Task: estimate the HSE06 result for M-type lutetium tantalate [C2/c].
Answer: calculated energy gap 5.74 eV

Task: estimate the PBEsol result for AuLa₂LiO₂S₂ [P4̄m2].
Answer: calculated energy gap 1.45 eV

Task: estimate the r2SCAN50 result for CuLiSiS₃ [P1] (2 + 2 superlattice).
Answer: calculated energy gap 5.54 eV

Task: estimate the LAK result for Ta2GaC [R3m].
Answer: calculated energy gap 0.00 eV

Q: What does HSE06 give for CoSnPb intermetallic [P4/nbm] (2 + 2 superlattice)?
A: The calculated energy gap is 0.00 eV.

Task: estimate the HSE06 result for YTiGe (yttrium titanium germanide) [P4/nmm].
Answer: calculated energy gap 0.00 eV

Task: estimate the HSE06 result for NbMoAs₂ (niobium molybdenum arsenide) [Imm2] (1 + 1 superlattice).
Answer: calculated energy gap 0.00 eV

Experimentally, SnS2 (CdI2 type, P-3m1) has a band gap of 2.21 eV (indirect, optical absorption).
Q: What does DD-RSH-CAM give for tin disulfide [I4̄2d]?
A: The calculated energy gap is 3.68 eV.

Task: estimate the PBEsol result for Sc₆Ru₄FeCo intermetallic [P4/mmm] (2 + 2 superlattice).
Answer: calculated energy gap 0.00 eV

Q: What does TPSS give for Cr10SnGe [Cmmm] (1 + 1 superlattice)?
A: The calculated energy gap is 0.00 eV.

Q: What does HSE06 give for MgNd2CoCd [P4/mmm]?
A: The calculated energy gap is 0.00 eV.

Task: estimate the HSE06 result for EuLiTeF [P4/nmm].
Answer: calculated energy gap 2.27 eV